{"formula": "Pt4AuCu", "sg": "P4/mmm", "xc": "DFT-PBEsol", "mean density of states in a window of roughly ±0.2 eV centred on EF [states/eV per atom]": 1.248, "isotropic shear modulus μ (Hill approximation) [GPa]": 58.12, "Young's modulus (Voigt–Reuss–Hill average) [GPa]": 161.6, "C11 [GPa]": 372.7, "C12 [GPa]": 165.1, "C13 [GPa]": 214.0}
{"formula": "CsRbY2Se4", "sg": "P-6m2", "case": "neutral Y vacancy, 32-atom cell, from the pure elements", "xc": "DFT (LDA)", "remark": "doubtful: it includes the strain energy of another functional's geometry", "ΔEf [eV]": 8.7}
{"formula": "orthorhombic perovskite HfO₃Sr", "sg": "Pnma", "case": "Ca-for-Hf substitution, 1 out of 8", "xc": "MS0", "net magnetic moment of the simulation cell (spin only) [μB]": 2, "maximum local spin moment [μB]": 0.225}
{"formula": "CuNi₂Ti", "sg": "P4/mmm", "xc": "DFT (LDA)", "mean density of states in a window of roughly ±0.2 eV centred on EF [states/eV per atom]": 0.414, "mean Fermi velocity ⟨vF⟩ [10⁵ m/s]": 4.071}
{"formula": "(010) Cu₂NiO₃ surface", "sg": "Pmmn", "case": "9.3 Å thick film", "xc": "MACE-MPA-0 (machine-learned potential)", "remark": "not the ground state", "surface energy σ [J m-2]": 1.1}
{"formula": "Ba6NiCu", "sg": "P-31c", "case": "Co substituting for Ni, 1 in 4", "xc": "PET-OMat-S (machine-learned potential)", "energy of substitution [eV]": 0.9}
{"formula": "AsB₇P₄Sb₂", "sg": "Cm", "case": "neutral B vacancy (site 7 of 7), 42-atom supercell, elemental reference states", "xc": "SevenNet-l3i5 (machine-learned potential)", "ΔEf [eV]": 0.9}
{"formula": "Ta3Pd", "sg": "Cmmm", "xc": "mTASK", "mean density of states in a window of roughly ±0.2 eV centred on EF [states/eV per atom]": 0.868, "mean Fermi velocity ⟨vF⟩ [10⁵ m/s]": 4.447}
{"formula": "Cd5ZnS4Te2", "sg": "P3m1", "case": "neutral Cd vacancy (site 4 of 5), 36-atom cell", "xc": "TASK", "calculated ε(lowest unoccupied) − ε(highest occupied) [eV]": 0.000}
{"formula": "K2PdSSe", "sg": "Cm", "xc": "DFT-r2SCAN", "volume per atom [Å^3/atom]": 26}
{"formula": "TaNbW2C3", "sg": "R3m", "case": "neutral W-on-Nb antisite, 28-atom cell", "xc": "HSE12s", "mean density of states in a window of roughly ±0.4 eV centred on EF [states/eV per atom]": 0.390}
{"formula": "D022 Ni₃W", "xc": "DFT-r2SCAN", "mean density of states in a window of roughly ±0.4 eV centred on EF [states/eV per atom]": 0.644}
{"formula": "Sr2CdSb2", "sg": "Cmc21", "xc": "DFT-HSE06", "cell parameter a [angstrom]": 4.770, "lattice parameter b [angstrom]": 17.95, "c [angstrom]": 7.960, "mass density [g/cm^3]": 5.178, "avg. NN distance rNN [angstrom]": 3.068, "average bond length from Sb to its 2 closest atoms [angstrom]": 2.945}
{"formula": "Ca₂MnO₆Ta", "sg": "P2₁/m", "xc": "r2SCAN50", "calculated ε(lowest unoccupied) − ε(highest occupied) [eV]": 5.694, "maximum local spin moment [μB]": 3.855}
{"formula": "α-Cu₃O₈V₂", "case": "Sn-for-vanadium substitution, 1 out of 4", "xc": "DFT-HSE06", "remark": "doubtful: it includes the strain energy of another functional's geometry", "energy of substitution [eV]": 6.1}
{"formula": "(001) NbPRu surface", "sg": "Pnma", "case": "3.6 Å thick film", "xc": "HSEsol", "calculated VBM–CBM gap [eV]": 0.0}
{"formula": "Au2Ag3", "sg": "R-3m", "xc": "PET-MAD-S 1.6 (machine-learned potential)", "bulk modulus B0 [GPa]": 106}
{"formula": "Sc3Pd12In", "sg": "P4/mmm", "xc": "r2SCAN+SOC", "mean density of states in a window of roughly ±0.4 eV centred on EF [states/eV per atom]": 0.646}
{"formula": "Mg₂S₂Te₃Zn₃", "sg": "R3m", "xc": "DFT (LDA)", "directional harmonic mean hole mass ⟨1/mh*⟩⁻¹ [mₑ]": 0.283}
{"formula": "(101̄0) CoGeNi surface", "sg": "P6̄2m", "case": "17.1 Å thick film", "xc": "DFT-PBEsol", "remark": "doubtful", "surface energy σ [J m-2]": 2.0}
{"formula": "Fr₃Lu₂S₆Y", "sg": "C2/m", "xc": "DFT-HSE06", "bulk modulus B0 [GPa]": 45}
{"formula": "(112̄0) ordered Hg₀.₆Zn₀.₄Te surface", "sg": "R3m", "case": "4.5 Å thick film", "xc": "HISS", "ionization potential [eV]": 5.9}
{"formula": "RuB2", "sg": "Pmmn", "case": "Si substituting for Ru, 1 in 8", "xc": "DFT (LDA)", "remark": "doubtful: it includes the strain energy of another functional's geometry", "energy of substitution [eV]": 2.7}
{"formula": "CuF₆KNaRb", "sg": "F4̄3m", "xc": "SevenNet-l3i5 (machine-learned potential)", "volume per atom [Å^3/atom]": 15}